Computed values

We ran r2SCAN on orthorhombic Cu3Sb2 (No. 72) and found that its plasma frequency is 6.50 eV, its rms Fermi velocity is 8.74 ×10⁵ m/s, its resistivity times mean free path is 10.5 ×10⁻¹⁶ Ω m², its lowest plasma frequency is 5.81 eV, its highest plasma frequency is 7.19 eV and its resistivity times mean free path along best axis is 8.83 ×10⁻¹⁶ Ω m².

We ran r2SCAN+rVV10 on triclinic C14H14FNO2 (No. 2) and found that its nearest neighbours (C–H) is 1.08 Å, its nearest neighbours (C–O) is 1.21 Å, its nearest neighbours (C–F) is 1.34 Å, its nearest neighbours (C–C) is 1.38 Å and its nearest neighbours (C–N) is 1.40 Å.

When Mn12Ge4N3 (P4/m) is calculated with r2SCAN, the electrons per atom (filled shells, N 2p) is 4.4 and the band centre from the Fermi level (filled shells, N 2p) is -5.95 eV.

We ran r2SCAN shifted to the HSE06 gap on orthorhombic Ba2InAlO5 (No. 74) and found that its refractive index at long wavelengths is 1.90, its electronic permittivity is 3.60, its refractive index at 589 nm is 1.93, its birefringence at long wavelengths is 0.030, its birefringence at 589 nm is 0.032 and its Abbe number is 35.

When monoclinic Cu2MnSnSe3S (No. 8) is calculated with r2SCAN, the distance to the next valence band of its spin is 0.01 eV.

When Ca2Rh3As2 (C2/m) is calculated with r2SCAN, the elastic constant (C46) is 6.4 GPa.

We ran r2SCAN on monoclinic K3Mg2PaO6 (No. 12) and found that its volume is 14.2 Å³/atom.

When orthorhombic NaLiPbBr4 (No. 74) is calculated with r2SCAN+rVV10 shifted to the HSE06 gap, the onset of direct absorption at 1 per μm is 4.29 eV, the calculated onset above band gap is 0.27 eV, the onset of direct absorption at 10 per μm is 4.50 eV, the direct absorption at 589 nm is 0.00 per μm and the efficiency of an ideal solar cell 0.5 μm thick by direct absorption is 0.0 %.